Relaxed structures from a DFT study of these cases:
- a Si dangling bond (backed by three Si, a centre of the Pb family) with added F near the interface of HfO2/SiO2 on Si(110)
- a Si dangling bond (backed by three Si, a centre of the Pb family) near the interface of HfO2/SiO2 on Si(110)

They can include metastable forms and reference structures, such as a clean host or a free molecule. Learned potentials proposed many of the starting structures, and made any amorphous part.

A periodic cell (FH4Hf34O130Si122, charge -1), relaxed in r2SCAN:
291
Lattice="10.8885 0 0 0 11.549 0 -0.6497 0.8591 35.8661" pbc="T T T"
Si 2.407 5.855 0.162
Si 6.724 7.975 0.234
Si 2.544 9.869 0.249
Si 6.762 3.955 0.331
Si 8.024 5.994 0.255
Si 1.185 7.911 0.312
Si 7.918 10.035 0.326
Si 1.23 0.235 0.543
Si 6.508 0.371 0.513
Si 8.108 2.048 0.515
Si 2.595 2.135 0.459
Si 1.111 3.938 0.504
Si 3.94 5.969 2.06
Si 5.314 7.912 2.154
Si 3.9 9.802 2.207
Si 5.364 4.071 2.262
Si 9.337 5.977 2.251
Si 10.722 7.914 2.27
Si 9.333 9.853 2.258
Si 5.195 0.208 2.394
Si 10.76 0.178 2.426
Si 9.418 2.1 2.431
Si 3.941 2.182 2.365
Si 10.692 4.049 2.405
Si 2.604 6 4.088
Si 6.617 7.896 4.136
Si 6.662 0.209 4.234
Si 6.682 4.053 4.214
Si 8.001 5.998 4.186
Si 1.189 7.894 4.195
Si 2.578 9.787 4.178
Si 7.988 9.81 4.195
Si 1.258 0.174 4.268
Si 8.04 2.122 4.333
Si 2.542 2.162 4.255
Si 1.221 4.111 4.251
Si 10.737 0.147 6.114
Si 5.274 0.191 6.126
Si 3.942 2.138 6.146
Si 5.282 4.072 6.11
Si 3.915 5.989 6.082
Si 9.357 6.016 6.11
Si 5.29 7.891 6.081
Si 10.744 7.902 6.146
Si 3.936 9.805 6.118
Si 9.358 9.801 6.123
Si 10.744 4.141 6.151
Si 9.469 2.143 6.318
F 10.591 2.17 7.919
Si 7.995 5.978 8.034
Si 6.62 7.89 8.023
Si 1.231 11.722 8.017
Si 6.595 0.194 8.066
Si 2.581 2.133 8.062
Si 7.917 2.13 8.117
Si 1.216 4.073 8.108
Si 6.603 4.066 8.058
Si 2.594 5.972 8.07
Si 1.241 7.904 8.06
Si 2.596 9.819 8.07
Si 7.977 9.818 8.057
Si 9.414 5.993 9.912
Si 10.693 11.716 9.876
Si 3.895 2.141 10.016
Si 9.382 2.118 10.016
Si 5.301 4.04 10.017
Si 3.92 5.948 10.042
Si -0.142 7.915 9.963
Si 5.264 7.888 9.961
Si 3.914 9.817 10.043
Si 9.351 9.81 9.981
Si 5.26 11.747 9.997
Si -0.163 4.074 10.069
Si 2.36 2.171 11.846
Si 6.852 4.021 11.821
Si 8.09 5.996 11.81
Si 6.705 7.877 11.797
Si 1.116 11.727 11.758
Si 1.234 7.871 11.881
Si 8.031 9.823 11.949
Si 6.671 11.776 11.873
Si 8.116 2.06 12.005
Si 2.542 5.949 11.994
Si 2.516 9.842 11.979
Si 1.025 4.079 12.128
Si 5.362 4.102 13.538
Si 5.146 0.439 13.62
Si 3.819 2.342 13.6
Si 5.375 8.005 13.688
Si -0.129 11.714 13.713
Si 4.057 6.009 13.812
Si 9.287 5.996 13.817
Si -0.075 7.788 13.793
Si 9.49 9.692 13.846
Si 4.091 9.924 13.755
Si 9.22 1.902 14.125
Si 10.456 3.991 14.157
O 1.239 11.842 14.695
H 5.844 0.713 14.881
H 8.296 6.213 14.911
O 6.346 8.325 14.983
O 3.271 2.777 15.14
O 5.62 3.953 15.217
O 0.844 7.817 15.203
O 3.489 5.479 15.311
O 8.755 9.342 15.299
O 8.247 1.481 15.43
O 3.843 9.717 15.391
O 0.269 4.23 15.675
Si 4.091 4.03 15.846
Si 7.273 9.227 15.937
O 6.834 10.783 16.131
Si 1.244 11.536 16.265
O 0.416 10.155 16.441
Si 7.605 0.582 16.632
Si 0.922 8.624 16.588
Si 3.439 9.919 16.915
O 0.489 1.159 17.023
O 2.684 11.356 16.972
Si -0.119 4.507 17.203
O 2.415 8.684 17.222
O 4.035 3.921 17.444
O 9.417 5.4 17.367
O 7.197 8.492 17.366
O 6.521 1.41 17.541
O -0.049 8.004 17.698
O 8.773 11.647 17.66
O 1.073 5.253 18.02
O 10.413 3.183 18.061
O 4.533 9.93 18.116
Si 0.467 1.935 18.411
Si 8.648 5.76 18.717
O 7.055 5.88 18.654
O 1.93 2.316 19.02
Si 6.509 1.8 19.118
O 8.981 7.334 19.185
Hf 6.853 7.938 19.183
Hf 3.645 3.717 19.35
Si 10.483 8.003 19.25
O 7.31 3.161 19.355
Hf 9.12 11.136 19.505
Si 1.255 5.55 19.623
O -0.116 1.02 19.657
O 4.771 7.906 19.672
Si 4.224 9.483 19.663
O 5 2.06 19.761
O 2.842 5.589 19.866
O 7.711 9.622 19.903
O 7.253 0.612 19.99
O 0.585 6.986 20.017
O 10.38 9.446 19.982
O 9.002 4.988 20.1
O 2.726 9.8 20.131
O 0.586 4.369 20.498
O 5.023 4.777 20.506
Hf 6.999 4.553 20.731
O 5.22 10.12 20.767
O 6.698 6.718 21.023
Hf 1.61 1.475 21.076
O 2.993 2.965 21.15
Hf 4.483 6.635 21.413
O 9.033 11.295 21.549
Hf 6.908 10.763 21.617
O 3.175 12.035 21.789
Hf 10.096 4.665 21.933
Hf 4.588 2.11 21.983
O 3.085 7.966 22.023
O 0.723 11.206 21.997
O 6.389 3.063 22.067
O 9.542 7.444 22.099
Hf 2.486 10.001 22.14
Hf 9.99 9.433 22.239
O 8.073 5.024 22.542
O 7.797 9.213 22.618
O 5.654 12.014 22.632
O 9.445 2.876 22.687
O 1.013 2.17 22.833
O 3.398 5.576 22.804
Hf 7.729 7.126 22.818
O 0.517 5.552 23.008
O 0.944 8.785 22.95
O 5.601 7.407 23.108
Hf 10.138 0.882 23.23
Hf 1.782 6.984 23.458
O 3.755 2.892 23.733
Hf 7.58 2.916 23.751
O 3.779 10.026 23.76
O 8.231 0.978 23.893
O 9.8 10.496 23.902
O 5.976 4.689 24.45
Hf 4.01 4.833 24.539
Hf 4.874 8.499 24.622
O 6.282 10.134 24.626
Hf 4.964 11.685 24.58
Hf 1.903 2.299 24.748
O 6.048 1.882 24.795
O 8.334 6.73 24.758
O 3.327 7.132 24.84
O 0.182 1.154 25.014
O 3.123 0.771 25.261
O 2.073 4.282 25.273
O 0.683 6.816 25.366
Hf 8.273 10.547 25.402
O 7.957 3.526 25.65
Hf 7.147 5.454 26.018
O 5.863 7.092 26.002
O 9.704 9.219 26.003
Hf 9.794 7.341 26.125
O 8.869 12.035 26.485
O 3.887 5.42 26.65
O 4.506 9.247 26.604
O 5.266 11.816 26.64
Hf 6.441 2.35 26.74
Hf 1.743 5.681 26.808
O 1.594 2.054 26.89
Hf -0.111 12.075 27.05
O 7.365 9.837 27.066
O 4.394 2.575 27.176
O 8.572 6.146 27.336
Hf 3.252 0.802 27.417
O 6.227 4.282 27.407
O 1.736 10.845 27.378
Hf 4.456 7.346 27.462
O 0.136 4.67 27.565
O 2.443 7.553 27.608
Hf 5.728 10.211 27.927
O -0.127 7.417 27.987
Hf 1.115 9.047 28.263
Hf 4.391 4.183 28.421
O 6.799 1.658 28.524
O -0.439 1.762 28.485
O 2.452 4.561 28.478
O -0.515 10.454 28.458
Hf 1.031 3.047 28.71
O 5.36 8.503 28.939
Hf 9.767 5.677 28.983
O 4.894 6.062 29.028
O 4.295 11.446 29.019
O 2.631 1.839 29.265
O 8.014 11.295 29.633
O 8.248 4.627 29.73
Si 9.481 10.633 29.811
Si 7.299 1.165 29.967
O 0.188 4.35 30.128
O 1.729 8.979 30.071
O 4.688 3.298 30.303
O 9.167 9.159 30.29
Hf 4.102 1.147 30.603
O 8.34 2.194 30.62
O 9.744 6.747 30.647
Hf 5.35 7.212 30.642
O -0.503 11.469 30.848
O 6.028 0.913 30.923
O 7.218 7.516 31.047
Si 8.169 3.743 31.074
Si 8.776 7.901 31.202
O 3.987 8.406 31.361
Si 2.391 8.479 31.484
O 0.419 2.302 31.597
Si 0.053 3.89 31.699
Si 5.187 4.038 31.714
O 4.817 5.586 31.709
O 6.785 3.898 31.882
O 1.807 7.018 31.865
Si -0.239 0.888 32.102
O 9.391 4.078 32.108
O 3.281 11.75 32.103
O 1.113 4.646 32.649
O 9 8.363 32.734
O 1.983 9.487 32.666
O 4.417 3.074 32.791
O 9.271 1.119 32.905
Si 2.267 11.01 33.13
O 0.846 11.766 33.071
Si 1.293 6.193 33.153
O -0.182 6.633 33.606
Si 9.589 7.689 34.064
Si 4.358 3.041 34.433
O 2.277 6.421 34.438
Si 8.974 1.164 34.492
O 2.742 10.946 34.684
O 8.43 6.885 34.848
O 8.149 2.5 34.906
O 2.814 3.055 34.903
O 5.126 4.396 34.912
H 5.172 8.812 34.907
O 8.208 11.336 34.889
O 5.045 1.674 34.977
O -0.615 8.837 34.973
O -0.476 1.283 35.178
H -0.456 4.623 35.208

A periodic cell (FH4Hf34O130Si122, charge -1), relaxed in r2SCAN:
291
Lattice="10.8885 0 0 0 11.549 0 -0.6497 0.8591 35.8661" pbc="T T T"
Si 2.406 5.856 0.163
Si 6.717 7.973 0.241
Si 2.547 9.869 0.247
Si 6.762 3.959 0.321
Si 8.024 5.996 0.257
Si 1.185 7.912 0.312
Si 7.915 10.034 0.324
Si 1.227 0.233 0.536
Si 6.504 0.371 0.51
Si 8.105 2.048 0.495
Si 2.591 2.136 0.456
Si 1.112 3.942 0.522
Si 3.931 5.965 2.065
Si 5.361 4.073 2.249
Si 5.313 7.907 2.165
Si 3.897 9.801 2.213
Si 9.338 5.978 2.255
Si 10.723 7.916 2.271
Si 9.328 9.852 2.256
Si 5.193 0.207 2.393
Si 10.766 0.171 2.423
Si 9.433 2.098 2.397
Si 3.942 2.184 2.359
Si 10.695 4.053 2.427
Si 2.587 5.988 4.093
Si 6.62 7.889 4.147
Si 6.648 0.187 4.243
Si 7.99 2.129 4.245
Si 2.547 2.16 4.247
Si 6.663 4.079 4.209
Si 8.016 5.997 4.198
Si 1.19 7.893 4.197
Si 2.57 9.796 4.182
Si 8 9.802 4.204
Si 1.252 0.188 4.274
Si 1.208 4.09 4.289
Si 5.273 0.202 6.148
Si 10.752 0.198 6.148
Si 3.941 2.15 6.138
Si 5.284 4.079 6.118
Si 3.9 5.982 6.078
Si 9.362 5.992 6.138
Si 5.278 7.881 6.082
Si 10.741 7.896 6.141
Si 3.943 9.806 6.112
Si 9.364 9.807 6.135
Si 9.371 2.145 6.163
Si 10.724 4.075 6.206
Si 1.298 0.196 8.018
Si 7.978 5.988 8.041
Si 6.599 7.889 8.02
Si 6.617 0.21 8.07
Si 2.603 2.143 8.071
Si 7.994 2.154 8.113
Si 1.208 4.048 8.14
Si 6.626 4.061 8.051
Si 2.57 5.968 8.066
Si 1.225 7.914 8.066
Si 2.616 9.816 8.065
Si 7.967 9.794 8.079
F 9.454 0.21 8.207
Si 10.592 11.732 9.733
Si 9.41 6 9.911
Si 3.893 2.149 10.04
Si 5.306 4.039 10.007
Si 3.909 5.937 10.039
Si -0.136 7.905 9.99
Si 5.247 7.883 9.955
Si 9.339 9.764 10.03
Si 5.261 11.759 9.986
Si 9.398 2.183 10.063
Si -0.157 4.097 10.088
Si 3.914 9.824 10.051
Si 1.058 11.731 11.671
Si 6.841 4.031 11.823
Si 8.09 5.997 11.813
Si 6.688 7.866 11.797
Si 2.341 2.147 11.855
Si 1.252 7.874 11.891
Si 6.677 11.775 11.861
Si 8.102 2.077 12.013
Si 2.55 5.948 12.004
Si 8.017 9.807 11.977
Si 2.496 9.874 11.976
Si 1.043 4.078 12.138
Si 5.354 4.104 13.541
Si 5.152 0.446 13.611
Si 3.813 2.342 13.597
Si 5.367 8.007 13.691
Si 4.088 9.933 13.744
Si -0.113 11.711 13.681
Si 4.058 6.011 13.825
Si 9.289 5.999 13.819
Si -0.074 7.792 13.792
Si 9.488 9.695 13.856
Si 9.236 1.896 14.121
Si 10.455 3.994 14.156
O 1.243 11.839 14.679
H 5.855 0.715 14.87
H 8.296 6.217 14.912
O 6.355 8.334 14.972
O 3.268 2.771 15.142
O 5.618 3.946 15.219
O 0.843 7.817 15.203
O 3.485 5.473 15.319
O 8.767 9.342 15.319
O 8.255 1.481 15.423
O 3.852 9.731 15.385
O 0.271 4.232 15.673
Si 4.088 4.023 15.847
Si 7.276 9.23 15.935
O 6.838 10.787 16.128
Si 1.244 11.541 16.25
O 0.417 10.16 16.435
Si 7.61 0.586 16.626
Si 0.925 8.63 16.584
Si 3.441 9.928 16.907
O 0.491 1.166 17.009
O 2.682 11.364 16.963
Si -0.116 4.508 17.201
O 2.42 8.691 17.213
O 4.037 3.914 17.445
O 9.42 5.401 17.366
O 7.186 8.493 17.363
O 6.527 1.415 17.535
O -0.042 8.009 17.699
O 8.777 11.651 17.657
O 1.076 5.253 18.019
O 10.416 3.183 18.059
O 4.531 9.938 18.113
Si 0.47 1.934 18.402
Si 8.65 5.761 18.715
O 7.057 5.88 18.652
O 1.932 2.314 19.017
Si 6.512 1.801 19.113
O 8.982 7.336 19.18
Hf 6.853 7.939 19.18
Si 10.485 8.005 19.248
Hf 3.644 3.717 19.349
O 7.312 3.162 19.354
Hf 9.121 11.137 19.501
O -0.112 1.016 19.648
Si 1.256 5.551 19.622
O 4.771 7.908 19.667
Si 4.223 9.486 19.658
O 5.002 2.06 19.758
O 2.843 5.591 19.866
O 7.712 9.622 19.899
O 7.254 0.613 19.985
O 0.585 6.987 20.017
O 10.38 9.446 19.982
O 9.003 4.991 20.099
O 2.725 9.8 20.129
O 0.587 4.37 20.497
O 5.023 4.776 20.504
Hf 7 4.554 20.728
O 5.22 10.121 20.763
O 6.696 6.718 21.022
Hf 1.611 1.472 21.071
O 2.993 2.963 21.149
Hf 4.481 6.635 21.408
O 9.034 11.296 21.545
Hf 6.909 10.763 21.611
O 3.176 12.033 21.785
Hf 10.097 4.666 21.931
Hf 4.59 2.108 21.978
O 3.084 7.965 22.02
O 0.723 11.205 21.994
O 6.39 3.062 22.064
O 9.542 7.444 22.097
Hf 2.486 10.001 22.136
Hf 9.99 9.433 22.235
O 8.073 5.024 22.54
O 7.797 9.213 22.616
O 5.655 12.012 22.629
O 9.445 2.876 22.685
O 1.014 2.168 22.829
O 3.398 5.576 22.801
Hf 7.728 7.126 22.816
O 0.943 8.784 22.948
O 0.517 5.553 23.007
O 5.6 7.406 23.106
Hf 10.138 0.881 23.226
Hf 1.783 6.984 23.455
O 3.755 2.89 23.73
Hf 7.58 2.915 23.748
O 3.78 10.025 23.757
O 8.232 0.978 23.891
O 9.8 10.496 23.899
O 5.977 4.688 24.448
Hf 4.01 4.831 24.534
Hf 4.873 8.498 24.619
O 6.281 10.133 24.625
Hf 4.964 11.684 24.576
Hf 1.903 2.298 24.743
O 6.048 1.88 24.793
O 8.333 6.728 24.756
O 3.326 7.131 24.839
O 0.183 1.153 25.011
O 3.123 0.77 25.258
O 2.073 4.28 25.27
O 0.683 6.815 25.365
Hf 8.273 10.547 25.398
O 7.958 3.524 25.648
Hf 7.147 5.452 26.015
O 5.863 7.09 25.999
O 9.703 9.217 25.999
Hf 9.793 7.34 26.122
O 8.869 12.034 26.482
O 3.888 5.418 26.647
O 4.506 9.244 26.602
O 5.264 11.813 26.637
Hf 6.443 2.348 26.737
Hf 1.744 5.679 26.804
O 1.594 2.053 26.887
Hf -0.11 12.073 27.046
O 7.366 9.838 27.064
O 4.395 2.573 27.174
O 8.573 6.144 27.335
Hf 3.252 0.8 27.413
O 6.228 4.279 27.405
O 1.736 10.843 27.375
Hf 4.457 7.344 27.459
O 0.137 4.67 27.563
O 2.443 7.551 27.607
Hf 5.728 10.21 27.923
O -0.128 7.417 27.986
Hf 1.116 9.044 28.261
Hf 4.392 4.182 28.417
O 6.8 1.652 28.52
O -0.438 1.759 28.483
O 2.452 4.559 28.475
O -0.514 10.451 28.454
Hf 1.032 3.045 28.706
O 5.361 8.502 28.937
Hf 9.767 5.676 28.98
O 4.896 6.06 29.025
O 4.294 11.443 29.017
O 2.631 1.837 29.262
O 8.018 11.294 29.634
O 8.248 4.627 29.729
Si 9.484 10.63 29.808
Si 7.301 1.162 29.964
O 0.187 4.345 30.127
O 1.728 8.975 30.071
O 4.689 3.295 30.3
O 9.169 9.156 30.287
Hf 4.102 1.145 30.598
O 8.34 2.193 30.617
O 9.746 6.744 30.647
Hf 5.352 7.21 30.638
O -0.495 11.463 30.844
O 6.029 0.912 30.92
O 7.22 7.515 31.048
Si 8.169 3.741 31.072
Si 8.779 7.899 31.2
O 3.987 8.4 31.359
Si 2.391 8.476 31.483
O 0.418 2.299 31.599
Si 0.051 3.887 31.697
Si 5.186 4.037 31.71
O 4.818 5.585 31.706
O 6.784 3.896 31.881
O 1.804 7.017 31.868
Si -0.236 0.882 32.099
O 9.39 4.075 32.108
O 3.283 11.749 32.102
O 1.11 4.643 32.65
O 9.006 8.362 32.731
O 1.986 9.485 32.666
O 4.414 3.075 32.789
O 9.27 1.106 32.898
Si 2.27 11.008 33.128
O 0.849 11.763 33.071
Si 1.291 6.189 33.155
O -0.183 6.628 33.614
Si 9.59 7.691 34.063
Si 4.352 3.044 34.429
O 2.274 6.415 34.441
Si 8.971 1.157 34.483
O 2.745 10.945 34.682
O 8.143 2.495 34.89
O 2.807 3.061 34.899
O 5.121 4.399 34.908
O 8.428 6.893 34.85
H 5.166 8.806 34.914
O 8.203 11.331 34.886
O 5.036 1.678 34.98
O -0.612 8.839 34.971
O -0.482 1.282 35.173
H -0.476 4.629 35.241

A periodic cell (FH4Hf34O130Si122, charge +1), relaxed in r2SCAN:
291
Lattice="10.8885 0 0 0 11.549 0 -0.6497 0.8591 35.8661" pbc="T T T"
Si 2.354 5.852 0.126
Si 7.985 6.001 0.228
Si 6.663 7.969 0.208
Si 2.501 9.869 0.21
Si 6.72 3.968 0.299
Si 1.145 7.912 0.284
Si 7.859 10.031 0.284
Si 2.539 2.148 0.428
Si 1.184 0.239 0.464
Si 6.457 0.376 0.485
Si 8.057 2.053 0.455
Si 1.054 3.947 0.49
Si 3.87 5.96 2.036
Si 5.245 7.897 2.128
Si 5.314 4.083 2.23
Si 9.296 5.982 2.238
Si 3.839 9.805 2.2
Si 9.277 9.832 2.213
Si 10.695 0.169 2.324
Si 3.893 2.192 2.338
Si 10.693 7.911 2.253
Si 5.133 0.212 2.364
Si 9.39 2.113 2.359
Si 10.661 4.062 2.412
Si 1.221 0.2 4.136
Si 2.573 5.993 4.092
Si 6.539 7.858 4.109
Si 7.885 9.77 4.113
Si 6.59 0.187 4.204
Si 7.915 2.139 4.184
Si 2.513 2.176 4.242
Si 6.608 4.094 4.19
Si 7.986 6 4.189
Si 1.158 7.891 4.182
Si 2.53 9.794 4.191
Si 1.178 4.103 4.272
Si 10.401 0.194 5.69
Si 9.226 9.748 6.035
Si 5.274 0.204 6.142
Si 3.919 2.13 6.139
Si 9.281 2.198 6.117
Si 5.269 4.068 6.125
Si 3.892 5.984 6.085
Si 9.351 6.003 6.13
Si 5.26 7.897 6.089
Si 10.737 7.919 6.135
Si 3.918 9.83 6.131
Si 10.725 4.079 6.201
F 0.589 11.517 7.045
Si 7.995 5.993 8.044
Si 6.613 7.899 8.024
Si 6.625 0.212 8.069
Si 7.999 2.13 8.105
Si 2.661 2.205 8.13
Si 1.201 4.061 8.149
Si 6.639 4.059 8.056
Si 2.577 5.978 8.067
Si 1.225 7.928 8.076
Si 7.978 9.828 8.054
Si 2.719 9.754 8.178
Si 1.545 11.738 8.483
Si 9.421 6.009 9.918
Si 9.42 2.151 10.022
Si 5.36 4.058 10.037
Si 3.93 5.938 10.041
Si -0.119 7.924 9.992
Si 5.314 7.858 9.992
Si 9.369 9.815 9.977
Si 10.699 11.744 9.99
Si 5.311 11.762 10.02
Si 3.962 2.169 10.088
Si -0.144 4.093 10.091
Si 4.012 9.796 10.137
Si 6.897 4.041 11.845
Si 8.143 6.003 11.845
Si 6.752 7.869 11.822
Si 1.164 11.745 11.841
Si 2.392 2.192 11.88
Si 1.267 7.877 11.903
Si 6.714 11.783 11.895
Si 8.149 2.072 12.012
Si 2.57 5.95 12.005
Si 2.557 9.845 12.027
Si 8.07 9.828 11.965
Si 1.045 4.087 12.153
Si 5.181 0.456 13.638
Si 3.858 2.358 13.624
Si 5.398 4.115 13.557
Si 5.412 8.012 13.71
Si 4.09 6.019 13.825
Si -0.029 7.792 13.831
Si 4.139 9.937 13.801
Si -0.093 11.723 13.776
Si 9.325 6.01 13.854
Si 9.534 9.694 13.88
Si 9.257 1.911 14.161
Si 10.476 4.003 14.2
O 1.285 11.859 14.723
H 5.883 0.753 14.888
H 8.312 6.233 14.924
O 6.4 8.323 14.978
O 3.304 2.794 15.145
O 5.649 3.969 15.223
O 0.902 7.811 15.215
O 3.518 5.485 15.306
O 8.787 9.332 15.307
O 8.255 1.49 15.421
O 3.914 9.734 15.424
O 0.304 4.238 15.688
Si 4.121 4.044 15.874
Si 7.303 9.232 15.962
O 6.867 10.794 16.095
Si 1.283 11.536 16.3
O 0.465 10.146 16.422
Si 7.628 0.583 16.648
Si 0.972 8.619 16.612
O 0.506 1.152 17.034
Si 3.489 9.928 16.954
O 2.726 11.361 16.989
Si -0.099 4.513 17.226
O 2.469 8.685 17.226
O 9.435 5.402 17.357
O 7.217 8.505 17.377
O 6.538 1.407 17.54
O 4.06 3.932 17.455
O 8.803 11.64 17.648
O -0.008 8.004 17.707
O 10.425 3.177 18.05
O 1.094 5.261 18.026
O 4.581 9.944 18.144
Si 0.48 1.936 18.427
O 7.073 5.889 18.638
Si 8.663 5.763 18.714
O 1.945 2.315 19.02
Si 6.522 1.798 19.128
O 9.005 7.336 19.174
Hf 6.869 7.935 19.212
O 7.325 3.16 19.349
Si 10.504 8.003 19.262
Hf 3.664 3.721 19.377
Hf 9.127 11.129 19.518
Si 1.274 5.551 19.638
O -0.108 1.02 19.66
O 4.79 7.905 19.675
Si 4.255 9.485 19.693
O 5.012 2.058 19.761
O 2.86 5.59 19.872
O 7.73 9.618 19.915
O 7.264 0.605 19.988
O 0.607 6.988 20.026
O 10.401 9.451 19.977
O 9.019 4.985 20.091
O 2.753 9.81 20.133
O 0.599 4.363 20.493
O 5.043 4.78 20.51
Hf 7.019 4.549 20.734
O 5.25 10.105 20.802
O 6.725 6.721 21.017
Hf 1.624 1.467 21.084
O 3.007 2.965 21.154
Hf 4.498 6.637 21.429
O 9.052 11.293 21.548
Hf 6.932 10.77 21.652
O 3.19 12.036 21.801
Hf 10.111 4.653 21.936
Hf 4.601 2.112 21.999
O 3.1 7.966 22.022
O 0.738 11.206 21.998
O 6.405 3.06 22.063
O 9.559 7.45 22.094
Hf 2.5 10.001 22.148
Hf 10.011 9.435 22.249
O 8.091 5.025 22.534
O 7.82 9.215 22.638
O 5.662 12.017 22.638
O 9.451 2.871 22.694
O 1.021 2.175 22.828
O 3.408 5.573 22.802
Hf 7.752 7.123 22.823
O 0.527 5.547 23.005
O 0.961 8.784 22.954
O 5.62 7.399 23.106
Hf 10.148 0.882 23.233
Hf 1.791 6.98 23.461
O 3.764 2.893 23.736
Hf 7.586 2.904 23.756
O 3.786 10.02 23.766
O 8.227 0.959 23.871
O 9.822 10.5 23.908
O 5.987 4.679 24.448
Hf 4.021 4.836 24.542
Hf 4.887 8.492 24.622
O 6.286 10.131 24.619
Hf 4.962 11.679 24.582
Hf 1.907 2.305 24.745
O 6.055 1.872 24.8
O 8.346 6.712 24.757
O 3.34 7.123 24.839
O 0.183 1.168 25.012
O 3.119 0.77 25.255
O 2.082 4.286 25.273
O 0.692 6.817 25.364
Hf 8.276 10.54 25.394
O 7.966 3.513 25.653
Hf 7.155 5.441 26.018
O 5.872 7.082 25.999
O 9.699 9.207 25.996
Hf 9.799 7.332 26.123
O 8.867 12.035 26.474
O 4.517 9.239 26.598
O 5.255 11.806 26.637
Hf 6.449 2.338 26.742
O 3.894 5.417 26.652
Hf 1.748 5.684 26.807
O 1.596 2.055 26.883
Hf -0.115 12.075 27.042
O 7.37 9.842 27.066
O 4.397 2.567 27.174
O 8.575 6.142 27.34
Hf 3.247 0.796 27.407
O 6.236 4.268 27.409
O 1.733 10.842 27.37
Hf 4.464 7.343 27.458
O 0.136 4.671 27.563
O 2.451 7.554 27.607
Hf 5.732 10.212 27.922
O -0.121 7.409 27.989
Hf 1.119 9.044 28.253
Hf 4.391 4.18 28.406
O 10.37 10.448 28.442
O 6.785 1.615 28.522
O -0.437 1.755 28.485
O 2.452 4.564 28.479
Hf 1.033 3.046 28.688
O 5.356 8.505 28.942
Hf 9.768 5.671 28.976
O 4.904 6.057 29.024
O 4.285 11.435 29.017
O 2.627 1.837 29.261
O 8.24 4.634 29.734
O 8.017 11.281 29.66
Si 9.485 10.62 29.797
Si 7.29 1.15 29.97
O 0.179 4.323 30.131
O 1.726 8.983 30.07
O 4.686 3.289 30.293
O 9.183 9.141 30.273
Hf 4.093 1.138 30.583
O 8.327 2.193 30.611
Hf 5.35 7.213 30.627
O 9.754 6.727 30.66
O -0.481 11.445 30.837
O 6.018 0.908 30.932
O 7.22 7.507 31.041
Si 8.155 3.74 31.067
Si 8.778 7.888 31.179
O 3.981 8.392 31.372
Si 2.386 8.477 31.474
O 0.41 2.287 31.639
Si 0.033 3.872 31.697
Si 5.178 4.041 31.691
O 4.81 5.586 31.705
O 6.773 3.889 31.888
O 1.784 7.02 31.864
Si -0.25 0.863 32.09
O 9.373 4.062 32.115
O 3.255 11.763 32.106
O 1.079 4.642 32.662
O 8.991 8.363 32.719
O 1.979 9.475 32.673
O 4.39 3.089 32.78
O 9.231 1.072 32.864
Si 1.271 6.189 33.136
Si 2.248 11.004 33.111
O 0.812 11.74 33.096
O -0.186 6.641 33.651
Si 9.561 7.693 34.045
Si 8.919 1.16 34.432
Si 4.308 3.059 34.402
O 2.258 6.405 34.436
O 2.728 10.941 34.681
O 8.397 6.891 34.842
O 8.079 2.489 34.856
O 2.767 3.075 34.892
O 5.064 4.413 34.913
H 5.104 8.792 34.889
O 8.165 11.335 34.875
O 4.983 1.692 34.976
O 10.208 8.847 34.985
O -0.539 1.327 35.133
H -0.564 4.62 35.24
